Simulation summary

rhombohedral zirconium gallium nitride (Zr2GaN) (space group R3m), neutral vacancy on the nitrogen sublattice, supercell size: 28 atoms, reference: pure elements by HSE06 (remark: doubtful: it includes the strain energy of another functional's geometry) -> formation enthalpy 4.61 eV
Zr4NbPd3 intermetallic, (110) slab, ~7 Å thick, outermost Pd replaced by Pt by HISS+SOC -> WF 4.07 eV
monoclinic rubidium manganese fluoride (Rb2MnF4) (space group C2/m), nickel substitutional on manganese, sublattice concentration 1/4 by PBEsol+U -> M_tot per cell 3 μ_B, highest spin moment of any atom 4.609 μ_B
orthorhombic Ca2CdAsBi(010) surface (space group Cmc2_1), 8.1 Å thin film by PBEsol -> E_surf 0.74 J m-2
Ga4Al2P3As3 (space group Pm), neutral Al-on-Ga antisite (next to 2 As and 2 P), 24-atom cell, from the pure elements by r2SCAN -> formation enthalpy -0.40 eV
Sr2BeP2 (space group Cmc21), neutral Li interstitial, 30-atom cell, from the pure elements by r²SCAN+D4+SOC (remark: doubtful: it includes the strain energy of another functional's geometry) -> formation enthalpy 0.14 eV
tetragonal Al2S2Se (space group I4_1md), neutral vacancy on the selenium sublattice, supercell size: 40 atoms, reference: pure elements by PBEsol -> formation enthalpy 2.79 eV
monoclinic ZrTi2Nb6 intermetallic (space group C2/m), (010) face, 6.9 Å thin film by r2SCAN -> E_surf 2.00 J m-2
monoclinic IrSbP(010) surface (space group P2_1/c), 12.3 Å thin film by r2SCAN -> valence band maximum below the vacuum level 5.04 eV
orthorhombic ordered Ge0.75Si0.25 (space group Pmmn), neutral vacancy on the germanium sublattice (next to 3 Ge and 1 Si), Si-rich environment, 32 atoms per supercell by PET-OMAD-S (machine-learned potential) -> formation enthalpy 2.50 eV
NbRh3 (space group Pm-3m), Al substituting for Rh, 16.7% Al by HSE06 -> N(E) within ~0.4 eV of E_F 0.414 states/eV per atom
trigonal lithium radium iron fluoride (LiRaFeF6) (space group P312) by r2SCAN -> cell length a 5.288 Å, c-axis lattice parameter 5.694 Å